formula, space group, system, functional, remark, result
w-AlN, -, "N–Ge complex (N_i–Ge_Al), charge -1, spin 1/2, about Cs symmetry, nucleus: Al with 4 N at 1.89 to 1.91 Å, 2.72 Å from the atom with the most spin, mean of 2 alike", DFT-HSE06, this charge is never the stable one, quadrupole coupling eQVzz/h of ²⁷Al -1.71 MHz; field-gradient asymmetry η 0.78; net spin on the atom (in its Voronoi cell) 0.043 electrons; net s spin on the atom (in its PAW sphere) -0.001 electrons; net p spin on the atom (in its PAW sphere) 0.002 electrons; net d spin on the atom (in its PAW sphere) 0.006 electrons
HfZrO4, No. 7, "H–Al complex (H_i–Al_Zr), polar orthorhombic phase, Hf and Zr in alternate (001) planes, charge -1, spin 1/2, about C1 symmetry, nucleus: Al with 6 O at 1.88 to 2.04 Å, part of the defect, 3.91 Å from the atom with the most spin", DFT-HSE06, this charge is never the stable one, quadrupole coupling eQVzz/h of ²⁷Al 3.18 MHz; field-gradient asymmetry η 0.60; net spin on the atom (in its Voronoi cell) 0.000 electrons
θ-Al2O3, -, "oxygen divacancy (v_O–v_O), charge -1, spin 1/2, on the O site with 3 Al at a mean 1.83 Å and the O site with 3 Al at a mean 1.79 Å, about C1 symmetry, nucleus: Al with 6 O at 1.84 to 2.04 Å, 5.28 Å from the atom with the most spin", r2SCAN on HSE06 geometries, -, quadrupole coupling eQVzz/h of ²⁷Al 3.25 MHz; net spin on the atom (in its Voronoi cell) 0.007 electrons
MgO, No. 225, "Ti–Al complex (Ti_Mg–Al_Mg), charge +1, spin 1, about C2v symmetry, nucleus: Al with 6 O at 1.95 to 1.97 Å, part of the defect, 3.0 Å from the atom with the most spin", DFT-HSE06, -, quadrupole coupling eQVzz/h of ²⁷Al 0.90 MHz; field-gradient asymmetry η 0.53; net spin on the atom (in its Voronoi cell) 0.004 electrons; net s spin on the atom (in its PAW sphere) 0.002 electrons; net d spin on the atom (in its PAW sphere) 0.001 electrons